Computed values

crystal & space group & case & method & remark & result \\
\hline
La$_3$CuSiSe$_7$ & P6$_3$ & Mg substitutional on Cu & HSE06 & further charges may be stable & (+/0) CTL above the VBM 2.23 eV; (+/0) CTL below the CBM 0.04 eV \\
ordered Ga$_{0.25}$Al$_{0.75}$N & P-43m & Si substitutional on Ga, Δμ at the growth limit of lowest defect ΔH$_f$ & r2SCAN with HSE06 band edges & - & E$_{form}$ at the VBM (q = +1) -2.79 eV; E$_{form}$ at the VBM (q = 0) 1.74 eV \\
BiOSe & I4/mmm & (103) surface, ending in OSe over 2 Bi & r²SCAN & - & change in distance of the outermost Se atoms from the slab midplane on relaxation 0.07 Å; change in distance of the outermost O atoms from the slab midplane on relaxation -0.28 Å \\
Hg2P2O7·2H2O & P-1 & Mg on Hg's site, site 2i at 0.19 0.23 0.02 & r2SCAN with HSE06 band edges & - & number of unpaired electrons in the +1 charge state 1; number of unpaired electrons in the 0 charge state 0.00 \\
strontium indium selenide SrIn$_2$Se$_4$ & Fddd & N substitutional on Se, Wyckoff position 32h (0.01, 0.0, 0.16), at the chemical potential limit most favourable to the defect & r2SCAN+rVV10 with HSE06 band edges & - & defect formation energy with E$_F$ halfway between the VBM and CBM 2.85 eV \\
monoclinic ZrO2 & P21/c & Hf on Zr's site next to interstitial H & HSE06 & shallow levels aren't counted & most positive stable charge state 1 e; lower limit of the stable charge-state range -1 e \\
(100)-oriented BaSrHfSnO$_6$ surface & F-43m & outermost layer HfSnO$_4$, subsurface BaSrO$_2$, from the bulk band edges & r²SCAN & - & E$_{vac}$ − E$_{CBM}$ 0.88 eV \\
strontium terbium aluminum selenide Sr$_2$TbAlSe$_5$ & Cmc2$_1$ & Al vacancy & r2SCAN+rVV10 with HSE06 band edges & further charges may be stable & zero-phonon line (ZPL) for electron capture at q = -2 0.58 eV; lattice relaxation energy for electron capture by the -2 charge state 0.39 eV; average vibrational quantum for electron capture by a centre of charge -2 17 meV; S (Huang–Rhys, lower bound) for e⁻ capture at q = -2 22.7; classical activation energy for non-radiative electron capture by a centre of charge -2 0.02 eV \\
rubidium silver niobium sulfide Rb$_2$AgNbS$_4$ & Fddd & Fe substitutional on Nb & r2SCAN+rVV10 with HSE06 band edges & - & (+/0) CTL above the VBM 0.42 eV; (+/0) CTL below the CBM 2.71 eV; (0/-) CTL above the VBM 1.50 eV; (0/-) CTL below the CBM 1.63 eV; (-/2-) CTL above the VBM 2.43 eV; (-/2-) CTL below the CBM 0.70 eV \\
4H-SiC & P63mc & P on C's site next to P on C's site & HSE06 & - & E$_b$ (P$_{C}^{+}$ + P$_{C}^{+}$ → (P$_{C}$–P$_{C}$)$^{2+}$, positive = bound) -0.47 eV \\
rutile germania & - & interstitial P (P$_{i}$) diffusion, +3 charge state & HSE06 & - & ΔE$_m$ for 3D migration 2.94 eV \\
calcium indium nitride Ca$_3$InN$_3$ & Cmcm & (111) slab, outermost layer Ca, subsurface CaN & r²SCAN & - & γ$_{surf}$ 1.15 J m⁻² \\
(111)-oriented intermetallic GdMg$_2$ surface & Fd-3m & outermost layer a half layer of Gd, subsurface 3 Mg & r²SCAN & - & work function 2.97 eV \\
HfRuP & P-62m & - & r²SCAN & - & V/N 14.9 Å^3/atom \\
(10-11)-oriented CaCu5-type YCu$_5$ surface & P6/mmm & outermost layer a half layer of Cu, subsurface Cu and YCu$_2$ & r²SCAN & - & γ$_{surf}$ 1.65 J m⁻² \\
zinc blende ZnS & - & interstitial Br (Br$_{i}$) diffusion, -1 charge state & HSE06 & - & ΔE$_m$ for 3D migration 0.38 eV \\
(110)-oriented C$_9$H$_7$BrCuN$_3$O$_2$ surface & P-1 & outermost layer CuH, subsurface H, from the bulk band edges & r2SCAN+rVV10 & - & ionization energy 4.66 eV \\
barium yttrium oxide Ba$_2$Y$_2$O$_5$ & C2/m & N substitutional on O, Wyckoff 4i, at 0.34 0 0.62 in direct coordinates & r2SCAN with HSE06 band edges & - & (2+/0) CTL above the VBM 1.16 eV; (2+/0) CTL below the CBM 3.19 eV; (0/-) CTL above the VBM 1.83 eV; (0/-) CTL below the CBM 2.52 eV \\
BiSb$_3$Te$_6$ & Cm & Te-on-Bi antisite, Δμ at the growth limit of lowest defect ΔH$_f$ & r2SCAN+rVV10 with HSE06 band edges & - & defect formation energy with E$_F$ halfway between the VBM and CBM 0.62 eV \\
vanadium chromium germanide V$_2$CrGe & P4$_2$/mmc & (001) slab, outermost layer Cr, subsurface V$_2$Ge & r²SCAN & - & work function 3.74 eV \\
RuSbS & P21/c & interstitial H, in the growth that favours it most & r2SCAN with HSE06 band edges & - & defect formation energy with E$_F$ halfway between the VBM and CBM 1.51 eV \\
Cu3Au-type Mn$_3$Ge & - & dilute Ru impurity & r²SCAN & it replaces Mn & ΔH$_{sol}$ at saturation 0.06 eV; relaxation volume ΔV$_{rel}$ 1.9 Å³ per solute atom; solute magnetic moment 0.4 Bohr magnetons \\
strontium chromium nitride Sr$_2$CrN$_3$ & P-1 & (001) slab, outermost layer N, subsurface Sr, from the bulk band edges & HSE06 & - & ionization energy 3.91 eV \\
α-aluminum oxide & - & Ge–C complex (Ge$_{Al}$–C$_{Al}$) & r²SCAN & C_Al–Ge_Al(-2) has rearranged away from the named sites; the host may rearrange around C_Al–Ge_Al(-2) & metastable (-/2-) CTL above the VBM 4.12 eV \\
(10-10)-oriented intermetallic LaCo$_3$Ga$_2$ surface & P6/mmm & outermost layer a half layer of Co, subsurface 2 Ga and, on the other side, outermost layer a half layer of Co, subsurface LaCoGa$_2$ & r²SCAN & - & mean surface excess energy per unit area 1.47 J m⁻²; mean direction-averaged surface stress (tensile positive) 1.0 N/m \\
Ag$_2$CdSiSe$_2$S$_2$ & C2 & Ag vacancy diffusion, ion charge: 1, path: the easiest & HSE06 on a learned potential's paths & - & diffusion barrier 0.43 eV \\
SrPt2S4 & P21/m & (010) surface, ending in half a plane of PtS2 over SrPtS2, from the bulk band edges & r²SCAN & - & E$_{vac}$ − E$_{CBM}$ 4.53 eV \\
MgNb2O4 & Pbcm & (011) surface, ending in 2 O over MgNb, from the bulk band edges & r²SCAN & - & ionization energy 4.51 eV \\
β-Ga2O3 & C2/m & Li on Ga's site next to S on O's site & HSE06 & - & metastable (3+/2+) CTL above the VBM 1.56 eV; metastable (3+/2+) CTL below the CBM 2.62 eV; metastable (2+/+) CTL above the VBM 2.87 eV; metastable (2+/+) CTL below the CBM 1.31 eV; metastable (+/0) CTL above the VBM 2.02 eV; metastable (+/0) CTL below the CBM 2.17 eV \\
Sc$_2$Se$_3$ (scandium(III) selenide) & Fddd & Al substitutional on Sc, 16g (0.12, 0.12, 0.04), in the defect's most favourable growth limit & r2SCAN with HSE06 band edges & - & defect formation energy with E$_F$ halfway between the VBM and CBM 0.54 eV \\
Y3Ru & Pnma & (100) surface, ending in 2 Y over Ru & r²SCAN & - & work function 2.89 eV \\
aluminum chromium chloride AlCrCl$_6$ & C2 & - & r2SCAN+U+rVV10 & - & energy per unit area required to peel a layer from the bulk 12.5 meV/Å²; energy per atom required to isolate a layer from the bulk 48 meV atom⁻¹; single-layer ionization energy (IE) 7.86 eV; electron affinity of the monolayer 4.88 eV \\